Computed values

| formula | symmetry | system | theory | result |
|---|---|---|---|---|
| orthorhombic ordered Ta₁.₅Nb₁.₅Si₂ | Amm2, no. 38 | - | r2SCAN | electronic density of states near the Fermi level (within about 0.2 eV) 0.618 states/eV per atom |
| tetragonal Si₅C₃Ge₂ | I4̄m2, no. 119 | uniaxial strain ε = +2.4% along [001] | PBE | volume per atom 14.2 Å3/atom |
| orthorhombic Ti₂CN | Pmm2, no. 25 | - | r2SCAN | first-shell C bond distance (max.) 2.183 angstrom |
| ZrSnTe4 | P-4m2 | - | PET-MAD-S 1.6 (machine-learned potential) | E_f -0.38 eV atom⁻¹ |